Calculated properties

| Formula | Symmetry | Case | Method | Remark | Result |
|---|---|---|---|---|---|
| GaVC2 | R3m | - | GGA-PBEsol | - | compression modulus 176 GPa |
| Ga₃AlSc₂ | R3̄m | - | PET-OMAD-S (machine-learned potential) | - | speed of sound (shear waves, polycrystal) 3.295 km/s; Debye temperature from elastic wave velocities 421.7 K |
| Zn₂Na₂CSe | P4mm | - | MACE-MPA-0 (machine-learned potential) | - | atomic volume 21.1 Å³ per atom |
| SnTiSe₄ | P3m1 | bismuth dopant on a titanium site, 1 in 4 | r²SCAN | doubtful: it includes the strain energy of another functional's geometry | substitutional energy 3.41 eV |
| CrPSe₄ | C2/m | 2D slab, 1 layer | DFT-LDA | - | net magnetic moment μ 0.48 μB per atom |
| Ta2AgAl5 | P4/mmm | Ga substituting for Al (next to 2 Ag, 6 Al and 4 Ta), 1 in 20 | revPBE | - | density of states N(E) averaged over approximately EF ± 0.4 eV 0.504 states/eV per atom |
| Pd₂TeS₃ | Pc | - | PET-MAD-S 1.6 (machine-learned potential) | doubtful: it relaxed to a cell whose proportions differ from the given one's by over 8% | atomic volume 22.0 Å³ per atom |
| (101̄1) alpha-zirconium surface | P6₃/mmc | 4.9 Å film | r²SCAN | doubtful: the cells may differ in a second way, such as a distortion that only some of them made, so their differences needn't come from the stated change | density of states N(E) averaged over approximately EF ± 0.2 eV 1.202 states/eV per atom |